First-principles data

InMgPt2 [P4/mmm]
functional: DFT-PBEsol
density of states within about 0.2 eV of the Fermi level: 0.236 states/eV per atom
mean Fermi velocity: 10.55 10⁵ m/s
shear modulus (Hill average): 62.09 GPa
Young's modulus (Hill average): 164.6 GPa
elastic constant C11: 217.2 GPa
elastic constant C12: 113.9 GPa

CaO8S2Sr [R-3]
functional: DFT-PBEsol
bulk modulus: 56 GPa